DFT results

hexafluoroacetylacetone (enol) adsorbed on bare Rh(111), coverage 1.01 per nm², intact by vdW-DF2 => shortest C-Rh bond length between adsorbate and surface 2.22 Å
CH3CCHCCH3/RhAl(110) with mixed Al/Rh termination by rev-vdW-DF2 => minimum adsorbate–surface C–Rh distance 2.02 Å, d_max(C-C) within the adsorbate 1.50 Å